Computed values

Calculations on Al4SiO8 [C2/m, no. 12] with r²SCAN yield a volume of 9.5 Å³ per atom.
With r²SCAN, we obtain for Co3In2O8 [C2/m, no. 12] a volume of 10.4 Å³ per atom.